thermal ALD of MoSi2 on Si-terminated hexagonal MoSi2(10-11) from MoOCl4, then SiH3Cl, doses: 10 Pa for 2 s then 100 Pa for 10 s, with 5 s purges by a mean-field microkinetic model on RPBE//rev-vdW-DF2 (worse than guessing on published processes) (remark: this model missed its lab check; some by-products' volatility is assumed; saturation is unsure, as dense layers rebuild the surface; etching, with solid SiO2 favoured; that may be false, as this functional puts deposition too far uphill; the amount may depend on the film's assumed reach) => net number of Mo atoms deposited per unit area per cycle at 200 °C -5.0 atoms/nm², net number of Si atoms deposited per unit area per cycle at 200 °C -10 atoms/nm²